DFT results

Task: estimate the r2SCAN+rVV10 shifted to the HSE06 gap result for Rb2SeBr4Cl2 [No. 139].
Answer: calculated onset energy in excess of the band gap Eg 0.41 eV, threshold energy for direct absorption of 10 per micrometer 2.90 eV, optical absorption coefficient for vertical transitions at a wavelength of 589 nm 0.00 per μm and ideal solar cell efficiency for a 0.5 μm thick absorber with direct absorption only 5.3 %

Q: What does r2SCAN+rVV10 give for Ba2GeS4 [P21/m]?
A: The minimum Ge–S interatomic distance is 2.20 Å and the minimum Ba–S interatomic distance is 3.10 Å.

Task: estimate the r2SCAN meta-GGA result for SrScPd2Al4 [No. 38].
Answer: hyperbolic spectral bandwidth Δ(ħω) 0.00 eV and average imaginary part of the interband relative permittivity (800–2500 nm) 34

Task: estimate the r2SCAN meta-GGA result for tetragonal double perovskite barium holmium tantalate.
Answer: average Bader volume of Ba 22.7 Å^3, average Bader volume of Ho 12.5 Å^3, average Bader volume of Ta 8.9 Å^3 and average Bader volume of O 13.8 Å^3

Task: estimate the r2SCAN meta-GGA result for W5CrIr6 [Immm].
Answer: minimum Cr–Ir interatomic distance 2.73 Å and minimum W–Ir interatomic distance 2.73 Å

Task: estimate the r2SCAN+rVV10 result for Ru4H3BC12O12 [No. 8].
Answer: average Bader volume of Ru 15.3 Å^3, average Bader volume of H 8.8 Å^3, average Bader volume of B 6.8 Å^3, average Bader volume of C 10.3 Å^3 and average Bader volume of O 19.4 Å^3

Q: What does r2SCAN meta-GGA give for Y3Mg3PdAu2 [P-62m]?
A: The bulk resistivity times mean free path along the axis where the product is largest is 23.6 ×10⁻¹⁶ Ω m².

Q: What does HSE06 hybrid DFT give for NaTl4In3Br8 [No. 166]?
A: The calculated band gap with SOC is 1.85 eV.

Task: estimate the r2SCAN meta-GGA result for TiCoRhSi [No. 216].
Answer: ε2 at 0.5 eV excluding the intraband (Drude) term 0.01, ε2 at 0.75 eV excluding the intraband (Drude) term 0.01, ε2 at 1 eV excluding the intraband (Drude) term 11, ε2 at 1.25 eV excluding the intraband (Drude) term 22, ε2 at 1.5 eV excluding the intraband (Drude) term 15 and ε2 at 2 eV excluding the intraband (Drude) term 15

Q: What does r2SCAN meta-GGA give for YMg2Au4Sn [No. 166]?
A: The density of states at the Fermi energy including spin-orbit interaction is 0.34 per eV per atom.

Task: estimate the r2SCAN meta-GGA result for Fe5Rh4Ir [P4/mmm].
Answer: Fe-projected spin moment magnitude from a calculation with spin-orbit coupling 3.42 μ_B, Rh-projected spin moment magnitude from a calculation with spin-orbit coupling 1.11 μ_B, Ir-projected spin moment magnitude from a calculation with spin-orbit coupling 0.98 μ_B and total spin mag. moment incl. SO coupling 21.94 μB per formula unit

Task: estimate the r2SCAN meta-GGA result for Tl-2212 (Tl-2212).
Answer: stiffness coefficient c11 168 GPa, stiffness coefficient c12 104 GPa, stiffness coefficient c13 49.0 GPa, stiffness coefficient c33 113 GPa, stiffness coefficient c44 25.2 GPa and stiffness coefficient c66 75.1 GPa

Task: estimate the r2SCAN meta-GGA result for Mg5Pd6Cu [No. 71].
Answer: volume-normalised absorption cross-section of a small spherical particle in water over 400–700 nm 27 μm²/μm³ and volume-normalised absorption cross-section of a small spherical particle in water over 700–1350 nm 4.5 μm²/μm³

Q: What does r2SCAN meta-GGA give for RhIrZn2 [Cm]?
A: The ε2 at 3 eV excluding the intraband (Drude) term is 14 and the ε2 at 5 eV excluding the intraband (Drude) term is 7.1.

Q: What does r2SCAN+rVV10 give for C14H16Ag2F6N6O8S2 [C2/m]?
A: The F 2p orbital occupancy per atom is 5.1 and the F 2p-band center vs. VBM (occupied states) is -7.35 eV.

Q: What does r2SCAN meta-GGA give for VMnRuIr [F-43m]?
A: The average Bader volume of V is 9.0 Å^3, the average Bader volume of Mn is 9.7 Å^3, the average Bader volume of Ru is 16.5 Å^3 and the average Bader volume of Ir is 19.5 Å^3.